Simulation summary

Formula; System; Functional; Remark; Vertical distance between the adjacent surface atomic planes of layers 1 and 2, counted from the bottom [Å]; Vertical distance between the adjacent surface atomic planes of layers 2 and 3, counted from the bottom [Å]; Vertical distance between the adjacent surface atomic planes of layers 3 and 4, counted from the bottom [Å]; Vertical distance between the adjacent surface atomic planes of layers 4 and 5, counted from the bottom [Å]; Vertical distance between the adjacent surface atomic planes of layers 5 and 6, counted from the bottom [Å]
6L MoS₂ with AbA-BcB-CaC-AbA-CaC-AbA stacking; sites labeled bottom to top, uppercase for anions and lowercase for cations; rev-vdW-DF2; not checked against measurements; 3.016; 3.015; 3.015; 3.016; 3.018